PW6B95-D3(BJ)//ωB97X-D3(BJ) run on the gas-phase abstraction AlH(CH3)2 + O → AlH(CH2)(CH3) + OH finished: enthalpy change from reactants to products at 298 K = -17.2 kJ/mol
ωB97M-V//ωB97X-D3(BJ) run on reaction of WOCl3I with HI to form WOCl2I2 and HCl in the gas phase (remark: this method missed its lab check on transition metals' reaction enthalpies) finished: enthalpy change from reactants to products at 298 K = 10.2 kJ/mol, Gibbs free energy of reaction at 100 °C and 1 bar = 13.4 kJ/mol, Gibbs free energy of reaction at 200 °C and 1 bar = 14.5 kJ/mol, Gibbs free energy of reaction at 300 °C and 1 bar = 15.6 kJ/mol, Gibbs free energy of reaction at 400 °C and 1 bar = 16.7 kJ/mol